Simulation summary

| Compound | Symmetry | System | Functional | Result |
|---|---|---|---|---|
| InCo3BiS2 | R-3m | -1.5% biaxial strain in the (0001) plane | PBE | magnetic moment 0.13 Bohr magnetons per atom |
| tetragonal SrTiO3 | - | -1.5% biaxial strain in the (001) plane | PET-OMat-S (machine-learned potential) | lowest optical phonon frequency at Γ (imaginary shown as negative) -171.7 cm⁻¹ |